First-principles data

When NH2⁻ formation from gaseous AlCl2(NH2) by electron-induced ion-pair dissociation, leaving AlCl2⁺ is calculated with ωB97M-V//ωB97X-D3(BJ) (remark: not checked against measurements), the thermochemical threshold Eth(0 K) is 11.70 eV.